First-principles data

* IrPd3Al4 [R3], Si_Al defect (next to 6 Al, 2 Ir and 5 Pd), 1 in 16: r2SCAN substitution energy 0.49 eV
* Zr2S3 [R-3], Sc_Zr defect (site 2 of 3), 1 in 16: r2SCAN+SOC substitution energy -0.86 eV
* SnGe3 [P-6m2], Ga substituting for Ge (site 4 of 6), 1 in 36: optB86b-vdW (remark: doubtful: it includes the strain energy of another functional's geometry) substitution energy 0.12 eV
* LiSc2NbN4 [Fmm2], C_N defect (next to 1 Li, 1 Nb and 4 Sc), 1 in 16: MACE-MPA-0 (machine-learned potential) substitution energy 3.12 eV
* LaZr2NiN4 [Cmcm], Zn_Ni defect, 1 in 4: SOGGA (remark: doubtful: it includes the strain energy of another functional's geometry) substitution energy 0.16 eV
* LiCdBO3 [P-6], In substituting for Cd, 1 in 6: HSE06 (remark: doubtful: it includes the strain energy of another functional's geometry) substitution energy 1.02 eV
* CaYPd4In2 [P-6m2], Ba_Ca defect, 1 in 4: r2SCAN substitution energy 0.73 eV
* YRh2Sn [P4/mmm], Sb_Sn defect, 1 in 8: HSE06 substitution energy 0.31 eV
* Sc2Hf3NbN6 [C2/m], C substituting for N (site 1 of 2), 1 in 18: r2SCAN substitution energy 1.54 eV
* MnP-type PdSi [Pnma], Li substituting for Pd, 1 in 16: MACE-MPA-0 (machine-learned potential) substitution energy 1.03 eV
* Ca2ScBiO6 [P21/c], Sn substituting for Bi, 1 in 4: PBEsol substitution energy -0.67 eV
* yavapaiite-type SrGeP2O8 [C2/m], Ga_Ge defect, 1 in 4: r2SCAN substitution energy 1.26 eV
* TiSn2PtS8 [P-3m1], Bi_Sn defect, 1 in 6: rev-vdW-DF2 substitution energy 1.36 eV
* Sr3Mg4La [P4/mmm], Na_Sr defect (8-fold site), 1 in 12: r2SCAN substitution energy 0.59 eV
* LTO lanthanum cuprate, Cd_La defect, 1 in 8: LDA (remark: doubtful: it includes the strain energy of another functional's geometry) substitution energy 6.52 eV
* HfZr5P6 [C2/m], W_Zr defect (site 3 of 3), 1 in 15: r2SCAN+SOC (remark: doubtful: it includes the strain energy of another functional's geometry) substitution energy 3.92 eV